Crystal  Symmetry  Case  Functional  Remark  Result
amorphous SiO2 surface bearing 4.1 OH groups per nm²  -  reaction O-H* + Ru(EtCp)(NC4H4) → O-Ru(EtCp)* + pyrrole (Ru(EtCp)(NC4H4) = (ethylcyclopentadienyl)(pyrrolyl)ruthenium) at a full inhibitor layer of acetic acid (bound by AcOH + OH* → C2H3O2* + H2O; 3.4 per nm²), A = 1.45 nm² per cell  r²SCAN+rVV10  not checked against measurements; one patch of a glass that a learned potential made; the separated products may be too high; the slab has a lower form  reaction energy (from the separated reactants to the separated products) 1.00 eV
HfCl4 on the bare surface of amorphous HfO2  -  not dissociated, surface concentration 0.84E14 cm-2  HSE06-D3//r²SCAN+rVV10  not checked against measurements; partly dissociated, with a bond stretched by over 18%; one small patch, and a learned potential made the glass; at best metastable, as a reacted form is lower in r2SCAN+rVV10  adsorption energy (negative if bound) -3.98 eV
pseudomorphic Ta on Pd(110)  -  -  r²SCAN+rVV10  this method missed its lab check on wetting; the program warned about an electronic state; the slab's magnetism may be an artefact  energy per atom to add monolayer 1 from the unstrained bulk metal (negative if it wets) 0.02 eV; energy per atom to add monolayer 2 from the unstrained bulk metal 0.20 eV; energy per atom to add monolayer 3 from the unstrained bulk metal 0.07 eV; change in surface energy from the first monolayer, against the bulk metal 0.03 J/m²; binding energy per atom of the first monolayer against free atoms (positive if bound) 8.28 eV; energy per atom to bury the first monolayer under the substrate's top layer -1.23 eV
amorphous In-Zn oxide (In:Zn = 5:1)  -  O atom (bonded to 3 In and 1 Zn; 3.80 Å from the defect) at interstitial H (charge +1; as a hydroxyl; nearest metals In at 2.6 Å, In at 2.7 Å, In at 2.9 Å, In at 3.0 Å and In at 3.2 Å)  HSE06 on r²SCAN geometries  such values missed their lab check; a learned potential made the glass  quadrupole coupling C_Q of ¹⁷O -2.28 MHz
the gas-phase dissociative ionization e⁻ + HfF4(NMe3) → HfF4 + NMe3⁺ + 2 e⁻  -  -  ωB97M-V//ωB97X-D3(BJ)  not checked against measurements  thermochemical threshold energy at 0 K 8.97 eV
the gas-phase dissociation ZnCl(NMe2)⁻ → Zn(NMe2) + Cl⁻  -  -  ωB97M-V//ωB97X-D3(BJ)  not checked against measurements  dissociation energy at 0 K 1.61 eV
low-density a-InGaZnO4 (ρ = 5.53 g/cm³)  -  O atom (neighbours In at 2.07 Å (which has 4 O), Zn at 2.21 Å (5 O), In at 2.27 Å (5 O), In at 2.30 Å (4 O); 2.76 Å from the defect) at an O vacancy (charge +1; the missing O was bonded to 1 In, 1 Ga and 1 Zn; nearest metals In at 2.3 Å, Zn at 2.3 Å, Ga at 2.6 Å, Zn at 3.2 Å and Zn at 3.4 Å)  LAK on r²SCAN geometries  a learned potential made the glass; it may ionize in a larger cell  net s spin on the atom (in its PAW sphere) 0.011 electrons; net p spin on the atom (in its PAW sphere) 0.073 electrons
otherwise H-covered Si(001)-2×1  -  reaction SiCl4(g) → SiCl3* + Cl* (dissociative adsorption) at the two atoms of one dimer (bare Ge and bare Ge), 2.36 nm² cell  HSE06-D3(BJ)//r²SCAN+rVV10 with a ωB97M-V cluster correction  r2SCAN+rVV10 missed its lab check on barriers  activation barrier (from the adsorbed state) 0.62 eV; transition-state energy (relative to the separated reactants) 0.05 eV; reverse barrier 2.04 eV; overall barrier (largest rise from any state to a later one) 0.62 eV
non-polar orthorhombic (Pbcn) HfO2 with Y on 6.25% of the cation sites and compensating vacancies on 1.56% of the O sites, with the dopants filling adjacent cation planes in turn, normal to the polar phase's b axis  -  Hf30Y2O63 supercell, cell shape and volume relaxed to zero stress  r²SCAN+rVV10  -  effective coordination number of Y 5.3; mean bond length of Y 2.214 Å; effective coordination number of Hf 5.8; mean bond length of Hf 2.079 Å; effective coordination number of O 2.9; mean bond length of O 2.084 Å
Gd,Ti-codoped polar orthorhombic (Pca2_1) ZrO2 with Gd on 12.5% and Ti on 6.25% of the cation sites and compensating vacancies on 3.12% of the O sites  -  zero external stress, single Zr26Gd4Ti2O62 SQS cell, concerted ferroelectric switching by O migration across the cation layers via Pbcm  DFT-LDA  not checked against measurements; the polar phase is strongly distorted  switching barrier 140.0 meV per formula unit; energy of the reversed state relative to the start, with the dopants left in place 45.0 meV per formula unit; spontaneous polarization (half the charge switched along c) 71.1 μC/cm²
amorphous In-Ga oxide (In:Ga = 1:2)  -  O atom (bonded to 3 Ga; 3.43 Å from the defect) at interstitial H (charge -1; as a hydroxyl; nearest metals Ga at 2.4 Å, In at 2.5 Å, In at 2.8 Å, Ga at 2.9 Å and Ga at 3.0 Å)  HSE06 on r²SCAN geometries  such values missed their lab check; a learned potential made the glass; it may ionize in a larger cell; metals trap two of the electrons, and in HSE06 such forms are almost never as stable as charge +1  quadrupole coupling C_Q of ¹⁷O 4.49 MHz
the gas-phase ion-pair formation e⁻ + SbH2(OiPr) → SbH2⁻ + OiPr⁺ (rearranged) + e⁻  -  -  ωB97M-V//ωB97X-D3(BJ)  not checked against measurements  thermochemical threshold energy at 0 K 6.97 eV
H diffusion in bulk hcp Ru  -  -  GGA-PBEsol  the same calculation in r2SCAN missed its lab check  migration barrier of the interstitial H 0.58 eV
tungsten silicide  I4/mmm  C11b-type, sheared along [100] on the (010) plane, remaining stresses relaxed to zero  RPBE  past the first instability in r2SCAN  true shear stress (at 17.5% shear strain) 28.3 GPa; true shear stress (at 21% shear strain) 31.2 GPa; true shear stress (at 24.5% shear strain) 33.1 GPa; true shear stress (at 28% shear strain) 33.7 GPa; true shear stress (at 29.8% shear strain) 33.3 GPa; true shear stress (at 31.5% shear strain) 8.94 GPa
amorphous phase of In-Ga-Zn-O with 3:2:1 cation stoichiometry  -  O atom (neighbours Ga at 1.81 Å (which has 4 O), In at 2.15 Å (6 O), In at 2.16 Å (4 O); 2.86 Å from the defect) at an O vacancy holding one H (charge -1; as H on metal; the missing O was bonded to 2 In, 1 Ga and 1 Zn; nearest metals Ga at 2.1 Å, In at 2.1 Å, Zn at 2.4 Å, In at 2.5 Å and In at 3.6 Å)  HSE06 on r²SCAN geometries  such values missed their lab check; a learned potential made the glass; metals trap two of the electrons, and in HSE06 such forms are almost never as stable as charge +1; includes a lasting rearrangement of the glass  quadrupole coupling C_Q of ¹⁷O 5.21 MHz; field-gradient asymmetry η 0.33
CH3C(CH3)NCH(ads) → CH3C(CH2)NCH(ads) + H(ads) on Si-terminated CoSi2(111)  -  -  harmonic transition-state theory on rev-vdW-DF2  this method missed its lab check on barriers  log10 of the forward rate constant in s⁻¹ (200 °C) 3.7; log10 of the forward rate constant in s⁻¹ (300 °C) 5.2; log10 of the forward rate constant in s⁻¹ (400 °C) 6.3; log10 of the backward rate constant in s⁻¹ (300 °C, per site at unit coverages) 7.7
hafnium metal  P63/mmc  one hydrogen atom captured by a single vacancy, equilibrated vacancies, P_H2 = 1 bar, provided no compound phase forms  r2SCAN meta-GGA  not checked against measurements  log10 of the solubility in H atoms per host atom (100 °C) -25.1; log10 of the solubility in H atoms per host atom (400 °C) -15.1; log10 of the solubility in H atoms per host atom (800 °C) -10.5
an isolated pair of neutral Al and Ar atoms  -  lowest electronic state found, relative to the separate atoms  scalar-relativistic LDA  not checked against measurements  interaction energy (0.125 Å apart) 11690.7 eV; interaction energy (0.15 Å apart) 8542.3 eV; interaction energy (0.2 Å apart) 4943.1 eV; interaction energy (0.25 Å apart) 3105.0 eV; interaction energy (0.3 Å apart) 2096.7 eV; interaction energy (0.35 Å apart) 1509.6 eV
InMe3 adsorbed on bare C54-TiSi2(001)  -  not dissociated, surface concentration 0.64E14 cm-2  rev-vdW-DF2  the thin slab distorts; the surface is metastable, as it has a lower form; at best metastable, as a reacted form is lower in r2SCAN+rVV10  shortest bond from adsorbate C to surface Ti 2.30 Å
short-circuited Ru(0001)/Hf0.5Zr0.5O2(111)/Ru(0001) capacitor with a polar Pca2_1 film  -  cation-ordered monodomain film of 6 cation layers, hcp Ru strained to the film lattice, sharp interfaces, P relative to cubic fluorite, top interface with 1/2 excess F per terminal cation, P toward the top electrode  r²SCAN+rVV10  not checked against measurements  shift of the top interface's electron barrier from the stoichiometric interface's 0.12 eV
SiCl* + H* -> HCl* + Si* step on the Mo(110) slab  -  -  r²SCAN+rVV10//rev-vdW-DF2  not checked against measurements  reaction energy (each species adsorbed separately) 1.78 eV
CH3CH2OH* → CH3CHOH* + H* on Ni(111)  -  -  RPBE//rev-vdW-DF2  not checked against measurements  reaction energy (each species adsorbed separately) 0.38 eV
diamond cubic Si  Fd-3m  Au on Si's site next to B on Si's site, charge +1, spin 1/2, about C3v symmetry, nucleus: Au with 1 B at 2.23 Å and 3 Si at 2.51 Å, part of the defect, 2.23 Å from the atom with the most spin  r²SCAN on HSE06 geometries  sensitive to the k-mesh  net spin on the atom (in its Voronoi cell) 0.125 electrons
breakdown of CH2CH already adsorbed on N/Ti-terminated TiN(100) into CH2* and CH*  -  -  r²SCAN+rVV10//rev-vdW-DF2  the same calculation in rev-vdW-DF2 missed its lab check  activation barrier from the adsorbed reactant 2.26 eV
diffusion of the Al vacancy along the coincidence interface of RuAl(110) with Ta-terminated WC-type TaN(0001)  -  commensurate 6:10 interface supercell, rotated 24.7°, TaN strained 1.6%/-0.5%  RPBE  the same calculation in r2SCAN missed its lab check; an idealized interface  migration barrier (along [001]) 2.73 eV; migration barrier (along [1-10]) 2.73 eV
Si(001)-(2×1) with H on the surrounding sites and one subsurface Sb atom right under the reaction site  -  reaction SiH2Cl2(g) → SiH2Cl* + Cl* (dissociative adsorption) at the two atoms of one dimer (bare Si and bare Si), A = 2.36 nm² per surface cell  transition-state theory on r²SCAN+rVV10  this method missed its lab check on barriers  log10 of the rate of crossing the barrier in s⁻¹ (from the gas at 1 Torr, per free site, 400 °C) 1.0; log10 of the rate of crossing the barrier in s⁻¹ (from the gas at 1 Torr, per free site, 600 °C) 1.2; log10 of the rate of crossing the barrier in s⁻¹ (from the gas at 1 Torr, per free site, 800 °C) 1.3; log10 of the rate of crossing the barrier in s⁻¹ (from the gas at 1 Torr, per free site, 1000 °C) 1.4; log10 of the rate constant of crossing the barrier in s⁻¹ (from the adsorbed state, 400 °C) 9.5; log10 of the rate constant of crossing the barrier in s⁻¹ (from the adsorbed state, 600 °C) 10.0
surface-bound CH3OH on IrSi (011) in the b < a < c axis setting, Si-terminated  -  -  rev-vdW-DF2  this method missed its lab check on binding energies  harmonic free energy of adsorption at 10 Pa (200 °C) 0.24 eV; harmonic free energy of adsorption at 10 Pa (300 °C) 0.48 eV; harmonic free energy of adsorption at 10 Pa (400 °C) 0.71 eV
copper  Fm-3m  relaxed [111] tensile loading at a fixed hydrostatic pressure of 4 GPa, with the pressurized crystal as the stress and strain reference  RPBE  -  true tensile stress (at 1% tensile strain) 1.99 GPa; true tensile stress (at 2.5% tensile strain) 4.84 GPa; true tensile stress (at 5% tensile strain) 9.13 GPa; true tensile stress (at 7.5% tensile strain) 12.8 GPa; true tensile stress (at 10% tensile strain) 15.8 GPa
gaseous Mo(SiH3)Br3  -  -  ωB97X-D3(BJ)  -  dipole moment 0.41 D
O vacancy with one H inside, in amorphous InZnO (cation ratio In:Zn = 1:2)  -  q = -1, H bound to Zn (1.78 Å), In (1.86 Å) and In (2.33 Å), with its nearest O at 2.43 Å  r2SCAN meta-GGA  a learned potential made the glass; this method's wavenumbers just missed their lab check  highest harmonic wavenumber of H 1423 cm-1; Bader charge of H -0.46 e
hexagonal wurtzite GaN having Zn on 18.8% of its cation sites and compensating vacancies on 6.25% of its N sites  -  σ = 0, single SQS configuration, Ga39Zn9N45  HSE06 hybrid DFT  the same calculation in r2SCAN+rVV10 missed its lab check  optical permittivity perpendicular to c 5.19; optical permittivity along c 5.36
single gas-phase pair of neutral S and Br atoms  -  energy: CM frame, scattering: classical, potential: repulsive part, state: lowest found  scalar-relativistic PBE0  not checked against measurements  momentum-transfer cross section (at 100 eV) 3.81 Å²; momentum-transfer cross section (at 300 eV) 2.22 Å²; momentum-transfer cross section (at 1000 eV) 1.08 Å²; momentum-transfer cross section (at 3000 eV) 0.512 Å²